r2SCAN+rVV10 run on polar o-phase (Pca21) ZrO2 (101) film with 8 layers of metal ions and vacuum on both sides, bare surfaces, in-plane lattice vectors optimized, as-cleaved areas, polar c-axis, faces assigned from the as-cleaved polarization (remark: not checked against measurements; the film left that phase as it relaxed, and what it became depends on the search) finished: layer-averaged bond length for cation layer 1 (layer 1 at the positive polar face) = 2.058 Å, layer-averaged bond length for cation layer 2 (layer 1 at the positive polar face) = 2.119 Å, layer-averaged bond length for cation layer 3 (layer 1 at the positive polar face) = 2.137 Å, layer-averaged bond length for cation layer 4 (layer 1 at the positive polar face) = 2.141 Å, layer-averaged bond length for cation layer 5 (layer 1 at the positive polar face) = 2.120 Å, layer-averaged bond length for cation layer 6 (layer 1 at the positive polar face) = 2.184 Å
r2SCAN+rVV10 run on polar o-phase (Pca21) Hf0.5Zr0.5O2 (001) film with 6 layers of metal ions and vacuum on both sides, polar axis c, Hf and Zr in alternate planes, with 2 × (O replaced by NH) on each face per 26 Å² cell, faces named by its polarization as cut (remark: not checked against measurements; the film left that phase as it relaxed, and what it became depends on the search) finished: layer-averaged bond length for cation layer 1 (layer 1 at the positive polar face) = 2.078 Å, layer-averaged bond length for cation layer 2 (layer 1 at the positive polar face) = 2.136 Å, layer-averaged bond length for cation layer 3 (layer 1 at the positive polar face) = 2.130 Å, layer-averaged bond length for cation layer 4 (layer 1 at the positive polar face) = 2.129 Å, layer-averaged bond length for cation layer 5 (layer 1 at the positive polar face) = 2.136 Å, layer-averaged bond length for cation layer 6 (layer 1 at the positive polar face) = 2.078 Å
r2SCAN+rVV10 run on polar o-phase (Pca21) HfO2 (001) film with 6 layers of metal ions and vacuum on both sides, ε_biaxial = -3%, bare slab, polar axis ∥ [001], +/− faces defined by as-cut P (remark: not checked against measurements; the film left that phase as it relaxed, and what it became depends on the search) finished: layer-averaged bond length for cation layer 1 (layer 1 at the positive polar face) = 2.042 Å, layer-averaged bond length for cation layer 2 (layer 1 at the positive polar face) = 2.106 Å, layer-averaged bond length for cation layer 3 (layer 1 at the positive polar face) = 2.122 Å, layer-averaged bond length for cation layer 4 (layer 1 at the positive polar face) = 2.118 Å, layer-averaged bond length for cation layer 5 (layer 1 at the positive polar face) = 2.105 Å, layer-averaged bond length for cation layer 6 (layer 1 at the positive polar face) = 2.040 Å